DFT results

C$_{7}$Si$_{5}$ (#25), P-for-Si substitution (P$_\text{Si}$) (site 4 of 5), sublattice concentration 1/20
functional: DFT-HSE06
remark: doubtful: it includes the strain energy of another functional's geometry
substitution energy E$_{sub}$: 1.40 eV

Hf7C3 (R-3m), Ta substituting for Hf (site 4 of 4), 1 in 28
functional: optB88-vdW
remark: doubtful: it includes the strain energy of another functional's geometry
substitution energy E$_{sub}$: 0.34 eV

AgF$_{6}$Rb$_{2}$Sc (#139), O-for-F substitution (O$_\text{F}$), sublattice concentration 1/18
functional: SevenNet-l3i5 (machine-learned potential)
substitution energy E$_{sub}$: 3.29 eV

D03 AlCu$_{3}$, Fe-for-Al substitution (Fe$_\text{Al}$), sublattice concentration 1/8
functional: DFT-r2SCAN
remark: doubtful
substitution energy E$_{sub}$: 1.58 eV

cinnabar-type HgSe, Mo-for-Hg substitution (Mo$_\text{Hg}$), sublattice concentration 1/12
functional: mBEEF
remark: doubtful: it includes the strain energy of another functional's geometry
substitution energy E$_{sub}$: 1.57 eV

RaCd2Sb2 (P-3m1), In substituting for Cd, 1 in 12
functional: PET-MAD-S 1.6+D3(BJ) (machine-learned potential)
substitution energy E$_{sub}$: 0.16 eV

CN$_{4}$Ti$_{8}$ (#115), Sn-for-Ti substitution (Sn$_\text{Ti}$) (site 1 of 4), sublattice concentration 1/16
functional: DFT-PBEsol
substitution energy E$_{sub}$: 5.09 eV

CoGa$_{5}$U (#123), Ir-for-Co substitution (Ir$_\text{Co}$), sublattice concentration 1/4
functional: DFT-r2SCAN
substitution energy E$_{sub}$: -1.12 eV

TaMoAs2 (P-3m1), Ti substituting for Mo, 1 in 9
functional: DFT-HSE06
substitution energy E$_{sub}$: -1.85 eV

LuVO4 (C2/c), Pd substituting for Lu, 1 in 4
functional: r²SCAN+D3(BJ)-ATM
substitution energy E$_{sub}$: 11.17 eV

BiSb$_{3}$Y$_{4}$ (#221), Se-for-Bi substitution (Se$_\text{Bi}$), sublattice concentration 1/4
functional: r²SCAN+D3(BJ)-ATM
remark: doubtful
substitution energy E$_{sub}$: -2.03 eV

H$_{4}$Li$_{3}$Rh (#63), Co-for-Rh substitution (Co$_\text{Rh}$), sublattice concentration 1/8
functional: DFT (LDA)
remark: doubtful: it includes the strain energy of another functional's geometry
substitution energy E$_{sub}$: 1.11 eV

D022 NbPd$_{3}$, Y-for-Nb substitution (Y$_\text{Nb}$), sublattice concentration 1/9
functional: PET-MAD-S 1.6 (machine-learned potential)
substitution energy E$_{sub}$: -1.70 eV

Mo4NiCuAl10 (Pmmm), Zn substituting for Al (next to 6 Al, 2 Cu and 4 Mo), 1 in 20
functional: DFT-HSE06
substitution energy E$_{sub}$: -0.21 eV

MnGa2S3Te (P1), Zn substituting for Ga (site 1 of 2), 1 in 10
functional: DFT-PBEsol
substitution energy E$_{sub}$: 0.55 eV

Mo$_{4}$Ta$_{5}$ (#164), Hf-for-Ta substitution (Hf$_\text{Ta}$) (site 3 of 3), sublattice concentration 1/20
functional: SG4
remark: doubtful: it includes the strain energy of another functional's geometry
substitution energy E$_{sub}$: 0.53 eV

Bi2O2Te (I4/mmm), Si substituting for Te, 1 in 5
functional: DFT-r2SCAN
substitution energy E$_{sub}$: 2.64 eV

Cr$_{2}$MnO$_{8}$Sr (#147), W-for-Cr substitution (W$_\text{Cr}$), sublattice concentration 1/6
functional: DFT-HSE06
remark: not the ground state; doubtful: it includes the strain energy of another functional's geometry
substitution energy E$_{sub}$: -2.62 eV

Sb$_{2}$Se$_{2}$Te (#166), Ni-for-Sb substitution (Ni$_\text{Sb}$), sublattice concentration 1/26
functional: BEEF-vdW
remark: doubtful
substitution energy E$_{sub}$: 0.86 eV

BaLaMn$_{2}$S$_{5}$ (#123), P-for-S substitution (P$_\text{S}$) (site 2 of 2), sublattice concentration 1/20
functional: DFT-HSE06
remark: not the ground state; doubtful: it includes the strain energy of another functional's geometry
substitution energy E$_{sub}$: 2.24 eV

fluorite-type Al$_{2}$Pt (#225), Ir-for-Pt substitution (Ir$_\text{Pt}$), sublattice concentration 1/8
functional: DFT (LDA)
remark: doubtful: it includes the strain energy of another functional's geometry
substitution energy E$_{sub}$: 0.62 eV

HgTe$_{5}$Zn$_{4}$ (#119), As-for-Te substitution (As$_\text{Te}$) (site 1 of 3), sublattice concentration 1/25
functional: DFT-PBEsol
substitution energy E$_{sub}$: 1.09 eV

Pt5NiAs (Pmmm), Zn substituting for As, 1 in 4
functional: DFT-PBEsol
substitution energy E$_{sub}$: 0.34 eV

Ba$_{5}$La$_{3}$S$_{8}$ (#166), Sr-for-Ba substitution (Sr$_\text{Ba}$) (site 2 of 3), sublattice concentration 1/10
functional: DFT-r2SCAN
substitution energy E$_{sub}$: -0.20 eV

N$_{2}$SSnY$_{4}$ (#187), Te-for-S substitution (Te$_\text{S}$), sublattice concentration 1/4
functional: SOGGA
remark: doubtful: it includes the strain energy of another functional's geometry
substitution energy E$_{sub}$: 2.56 eV

Co$_{2}$Ge$_{2}$U (#65), Sn-for-Ge substitution (Sn$_\text{Ge}$) (site 1 of 2), sublattice concentration 1/12
functional: DFT-PBEsol
substitution energy E$_{sub}$: 1.26 eV

Hf$_{3}$S$_{4}$Te$_{2}$ (#156), Nb-for-Hf substitution (Nb$_\text{Hf}$) (site 2 of 3), sublattice concentration 1/12
functional: PET-OMat-S (machine-learned potential)
remark: doubtful: it includes the strain energy of another functional's geometry
substitution energy E$_{sub}$: 2.42 eV

Ga$_{2}$In$_{5}$Sb$_{7}$ (#119), Si-for-Sb substitution (Si$_\text{Sb}$) (site 3 of 4), sublattice concentration 1/14
functional: DFT-r2SCAN
substitution energy E$_{sub}$: 1.22 eV

monoclinic wolframite NbO$_{4}$Sc, Ba-for-Sc substitution (Ba$_\text{Sc}$), sublattice concentration 1/4
functional: PET-OMat-S (machine-learned potential)
substitution energy E$_{sub}$: 4.75 eV

Sn3Ge5Se2Te6 (Cm), I substituting for Te (site 1 of 6), 1 in 18
functional: MS1
remark: doubtful: it includes the strain energy of another functional's geometry
substitution energy E$_{sub}$: 0.62 eV

wurtzite InN (#186), Li-for-In substitution (Li$_\text{In}$), sublattice concentration 1/18
functional: MACE-MPA-0 (machine-learned potential)
substitution energy E$_{sub}$: 0.60 eV

Cu$_{2}$InPd (#123), Fe-for-Cu substitution (Fe$_\text{Cu}$), sublattice concentration 1/16
functional: DFT-HSE06
substitution energy E$_{sub}$: 0.39 eV